Calculated properties

Ge4 La1 Pd2 Sr1 in Amm2 by r2SCAN -> R(450 nm) 46 %, R(550 nm) 45 %, R(633 nm) 49 %, R(650 nm) 49 %
Mg11 Ni1 Sr1 in C2/m by r2SCAN -> R(450 nm) 77 %, R(550 nm) 78 %, R(633 nm) 77 %, R(650 nm) 77 %
Ca4 Rh1 Zn1 in C2/c by r2SCAN -> R(450 nm) 53 %, R(550 nm) 60 %, R(633 nm) 65 %, R(650 nm) 65 %
Au2 Bi1 La1 in P63/mmc by r2SCAN+rVV10 -> R(450 nm) 50 %, R(550 nm) 47 %, R(633 nm) 55 %, R(650 nm) 56 %
Ca2Ru2Zn in Immm by r2SCAN -> R(450 nm) 52 %, R(550 nm) 51 %, R(633 nm) 50 %, R(650 nm) 50 %
Au1 Mg6 Sn2 in Immm by r2SCAN -> R(450 nm) 54 %, R(550 nm) 43 %, R(633 nm) 31 %, R(650 nm) 32 %
La1 Mg1 Ni4 in F-43m by r2SCAN -> R(450 nm) 47 %, R(550 nm) 54 %, R(633 nm) 64 %, R(650 nm) 64 %
Ti4Al2CN in P-3m1 by r2SCAN -> R(450 nm) 48 %, R(550 nm) 47 %, R(633 nm) 44 %, R(650 nm) 44 %
Cu1 Ga1 Sr1 Zn2 in Imm2 by r2SCAN -> R(450 nm) 70 %, R(550 nm) 77 %, R(633 nm) 71 %, R(650 nm) 70 %
MgPtCuGa in F-43m by r2SCAN -> R(450 nm) 43 %, R(550 nm) 41 %, R(633 nm) 78 %, R(650 nm) 81 %
L12 YbAl3 by r2SCAN -> R(450 nm) 66 %, R(550 nm) 62 %, R(633 nm) 58 %, R(650 nm) 57 %
ZrTaMn2Ir2Al2 in P-4m2 by r2SCAN -> R(450 nm) 43 %, R(550 nm) 46 %, R(633 nm) 48 %, R(650 nm) 48 %